RPBE on rescaled r²SCAN geometries predicts that a freestanding 2.19 nm (100) film of PtAl (space group P213, #198) (18 layers of atoms, each face ending in aluminum and platinum, cut 0.92 Å above the Al/Pt layer beneath) (remark: this method missed its lab check on elements' work functions) has a work function Φ of 4.39 eV. RPBE on rescaled r²SCAN geometries predicts that a free-standing 0.58 nm diameter [2-1-10] nanowire of MoP (space group P-6m2) (6 atoms per repeat, as Mo3P3) (remark: this method missed its lab check on elements' work functions) has a work function Φ of 4.15 eV. rev-vdW-DF2 gives an adlayer of atomic H on Si-terminated IrSi(011) (axes b < a < c) (1.57 nm² cell) (remark: lies above a mixture of thinner and denser layers in rev-vdW-DF2) a Φ(θ = 2.5 nm⁻²) of 4.99 eV and a mean Bader partial charge summed over each adsorbate, at 2.5 adsorbates per square nanometer of -0.35 e. PBEsol on rescaled r²SCAN geometries predicts that a free-standing 1.07 nm thick (111) film of NiAl (space group Pm-3m) (13 atomic layers, both faces Al-terminated, with 7.1 N atoms/nm² adsorbed in an ordered layer on the top face) (remark: this method missed its lab check on elements' work functions) has a WF (avg. of top and bottom faces) of 4.39 eV.